Calculated properties

Within r2SCAN, CaReO4 in Pbcn is found to have an opposite-spin valence band edge below the VBM of 2.98 eV and an opposite-spin conduction band edge above the CBM of 0.22 eV.
Zn₂Ag₇Mg₂ in No. 44 was studied in r2SCAN, where its interband part of Im ε(ω) at a photon energy of 0.5 eV equals 106, its interband part of Im ε(ω) at a photon energy of 0.75 eV equals 56, its interband part of Im ε(ω) at a photon energy of 1 eV equals 53, its interband part of Im ε(ω) at a photon energy of 1.25 eV equals 29, its interband part of Im ε(ω) at a photon energy of 1.5 eV equals 15 and its interband part of Im ε(ω) at a photon energy of 2 eV equals 6.2.
Within r²SCAN+rVV10, AgKTeBr₆ in No. 149 is found to have an electron band mass of 1.40 m₀.
ThCe₂Sr₃P₆ in No. 12 was studied in r²SCAN with spin–orbit coupling, where its hole-band spin splitting equals 0.00 meV, its valence-band spin-splitting coefficient α equals 0.00 eV Å, its spin splitting of the conduction band equals 0.00 meV and its conduction band spin splitting parameter αc equals 0.00 eV Å.